{"compound": "gamma-SnF2(001) surface", "system": "6.1 Å thin film", "method": "DFT-LDA", "ionisation energy [eV]": 6.01}
{"compound": "As4P3Br3", "space_group": "Cm", "system": "sheet, 2 layers", "method": "PBE+D3(BJ)", "computed minimum direct band gap [eV]": 0.662}
{"compound": "Ge3Si(010) surface", "space_group": "No. 44", "system": "19.6 Å film with H-terminated surfaces", "method": "r²SCAN+D3(BJ)", "ionisation energy [eV]": 4.30}
{"compound": "Mg2PbS3O12", "space_group": "No. 176", "method": "DFT (PBE)", "directionally averaged hole effective mass (harmonic mean) [mₑ]": 2.876}
{"compound": "Bi6Te6SeS2", "system": "atomically thin sheet", "method": "DFT (PBE)", "remark": "doubtful: it includes the strain energy of another functional's geometry", "enthalpy of mixing from the two-dimensional end members Bi2Te2Se and Bi2Te2S of the same structure type [meV atom⁻¹]": 2.249}
{"compound": "Mo4SeS3Te4", "system": "neutral Mo-site vacancy (next to 3 S and 3 Te) in a sheet, 36-atom simulation cell", "method": "HSE06 hybrid DFT", "remark": "doubtful", "ionisation energy [eV]": 5.81}
{"compound": "PtSTe", "system": "atomically thin sheet", "method": "DFT (PBE)", "remark": "doubtful", "CBM depth below vacuum [eV]": 5.38}
{"compound": "HfSTe", "system": "atomically thin sheet", "method": "DFT (PBE)", "a-axis lattice constant [angstrom]": 3.802, "thickness t measured between outermost atomic centres [angstrom]": 3.203}
{"compound": "YMoSe3", "space_group": "P3m1", "method": "rSCAN", "electronic DOS in a window of about ±0.2 eV centered on the Fermi energy [states/eV per atom]": 0.452, "spin polarization P close to the Fermi level [%]": -28.84, "highest spin magnetic moment among all atomic sites [μB]": 1.636}
{"compound": "CeCo2Si2", "space_group": "I4/mmm", "system": "(100) surface, 7.8 Å film", "method": "DFT (PBEsol)", "γ_surf [J m-2]": 2.00}
{"compound": "FeNi(10-10) surface", "space_group": "No. 166", "system": "3.6 Å thin film", "method": "DFT-LDA", "remark": "doubtful: it includes the strain energy of another functional's geometry", "γ_surf [J m-2]": 3.18}
{"compound": "SnSi2CGe2", "space_group": "No. 156", "system": "neutral Sn antisite on the Ge site (next to 4 Si), supercell size: 24 atoms, reference: pure elements", "method": "DFT-LDA", "remark": "doubtful: it includes the strain energy of another functional's geometry", "ΔEf [eV]": 0.70}
{"compound": "Sn3Si3N8", "space_group": "No. 174", "system": "substitutional In impurity at the Si site, 1/6 substitution", "method": "r2SCAN meta-GGA", "a-axis lattice constant [angstrom]": 8.388, "lattice constant c [angstrom]": 3.203, "average distance from the impurity site to the 4 nearest atoms [angstrom]": 2.082, "lattice volume change on a per-atom basis [%]": 4.553}
{"compound": "In4TeSeS2", "space_group": "No. 156", "system": "neutral In-site vacancy (site 1 of 4), 32-atom simulation cell", "method": "PBE+D3(BJ)", "computed max. energy gap near EF [eV]": 0.436, "computed E_gap (HOMO-LUMO) [eV]": 0.000}
{"compound": "PdCoGe2(001) surface", "space_group": "No. 4", "system": "4.9 Å thin film", "method": "DFT (PBEsol)", "electronic DOS in a window of about ±0.2 eV centered on the Fermi energy [states/eV per atom]": 0.707}
{"compound": "Ni9PtFe2", "space_group": "No. 123", "method": "EAM (force field)", "bulk modulus K [GPa]": 176}
{"compound": "Ge15Si", "space_group": "Pm", "system": "neutral Ge vacancy (site 1 of 15), 32-atom cell, Si-rich", "method": "MACE-MPA-0 (machine-learned potential)", "ΔEf [eV]": 1.94}
{"compound": "Al2Ga2InAs5", "space_group": "No. 160", "method": "DFT (PBEsol)", "Debye temperature from elastic constants [K]": 321.0}
{"compound": "η-Sn4Au(001) surface", "space_group": "No. 68", "system": "6.7 Å thin film", "method": "DFT (PBEsol)", "remark": "doubtful", "electronic DOS in a window of about ±0.2 eV centered on the Fermi energy [states/eV per atom]": 0.566}
{"compound": "AlSe", "space_group": "No. 12", "method": "rev-vdW-DF2", "directionally averaged hole effective mass (harmonic mean) [mₑ]": 0.406}
{"compound": "AlCu", "system": "(110) film, about 8 Å thick, with Ir for the outermost Al", "method": "DFT (PBEsol)", "electronic DOS in a window of about ±0.2 eV centered on the Fermi energy [states/eV per atom]": 0.499}
{"compound": "gamma-CuCl(110) surface", "system": "11.2 Å thin film", "method": "DFT-LDA", "remark": "doubtful: it includes the strain energy of another functional's geometry", "γ_surf [J m-2]": 0.10}
{"compound": "InAgSe2(100) surface", "space_group": "No. 129", "system": "7.9 Å thin film", "method": "DFT (PBEsol)", "CBM depth below vacuum [eV]": 4.53}
{"compound": "Hg3Cd2MgS6", "space_group": "No. 8", "system": "neutral Hg-site vacancy (site 1 of 2), 36-atom simulation cell", "method": "HSE06 hybrid DFT", "remark": "doubtful: the k-mesh, or the interpolation on it, may be too coarse", "computed max. energy gap near EF [eV]": 1.195, "net μ_spin per cell [μB]": 2, "highest spin magnetic moment among all atomic sites [μB]": 0.208}
{"compound": "high-temperature tetragonal NbPO5", "system": "neutral native O interstitial, 28-atom simulation cell", "method": "DFT (PBEsol)", "computed max. energy gap near EF [eV]": 2.012, "computed E_gap (HOMO-LUMO) [eV]": 2.012}
{"compound": "cubic KBH4", "space_group": "No. 216", "method": "DFT-LDA", "ΔEf [eV atom⁻¹]": -0.52, "lab value": "formation enthalpy -227 kJ/mol, or -0.392 eV/atom (cubic, 298 K)"}
{"compound": "zinc-blende GaP", "space_group": "F-43m", "system": "Te substituting for P, 1 in 27", "method": "PET-OMat-S (machine-learned potential)", "substitution energy [eV]": 0.66}
{"compound": "Sn3Si5", "space_group": "No. 1", "system": "substitutional Al impurity at the Si site (site 4 of 5), 1/20 substitution", "method": "DFT (PBEsol)", "substitution energy [eV]": -0.45}
{"compound": "NbTa2HfC4", "space_group": "No. 65", "method": "DFT (PBE)", "bulk modulus K [GPa]": 299}
{"compound": "defect chalcopyrite CdIn2Te4", "space_group": "I-4", "method": "DFT-LDA", "computed energy band gap [eV]": 0.69, "lab value": "band gap 1.15 eV (indirect)"}
{"compound": "rhombohedral Bi2Se3", "space_group": "No. 166", "system": "atomically thin sheet, 2L", "method": "PBE+D3", "CBM depth below vacuum [eV]": 5.07}
{"compound": "GaIn3S4", "system": "atomically thin sheet", "method": "DFT (PBEsol)", "remark": "doubtful", "CBM depth below vacuum [eV]": 4.52}